Computed values

DFT-HSE06 run on Ba2LaRhO6 in Fm-3m, (110) slab, 12.0 Å thick film finished: net magnetic moment μ = 0.2 μB per atom